Simulation summary

In the lab, Si (Fd-3m) at ambient pressure shows a bulk modulus of 98.8 GPa (isothermal).
Task: estimate the GFN1-xTB (tight binding) result for diamond cubic silicon (at 1.5 GPa).
Answer: bulk modulus 94 GPa

Experimentally, Fe (α (bcc), Im-3m) has a bulk modulus of 167 GPa (300 K).
Q: What does PBEsol give for iron in Fm3̄m, no. 225?
A: The bulk modulus is 327 GPa.

Task: estimate the r²SCAN+D3(BJ)+SOC result for ordered Ta₀.₇₅Nb₀.₂₅C in Pm3̄m, no. 221.
Answer: bulk modulus 340 GPa

Task: estimate the PET-MAD-S 1.6 (machine-learned potential) result for Zr₆HfCN₆ in Cm, no. 8.
Answer: bulk modulus 208 GPa

When Ag (Fm-3m) is measured, the bulk modulus is 100.7 GPa (298 K, isothermal).
Q: What does revPBE give for 3C-silver?
A: The bulk modulus is 78 GPa.

Task: estimate the optB88-vdW result for HgZn3S3Se in P3m1.
Answer: bulk modulus 61 GPa

Task: estimate the MACE-MPA-0 (machine-learned potential) result for ordered Ge₁.₅Si₁.₅N₄ in Cc, no. 9.
Answer: bulk modulus 182 GPa

Q: What does SevenNet-l3i5 (machine-learned potential) give for WHfO₄ in P4/mmm, no. 123?
A: The bulk modulus is 286 GPa.